Calculated properties

rock-salt ScAs [Fm-3m] was studied in DFT (PBEsol), where its average surface energy γ_avg of the Wulff particle equals 0.793 J/m^2, its proportion of the equilibrium particle surface occupied by the dominant facet type equals 100 %, its ECS flatness equals 1, its elongation of the equilibrium crystal shape equals 1, its Wulff crystal sphericity equals 0.81 and its 5 nm particle formation energy equals -1.275 eV per atom.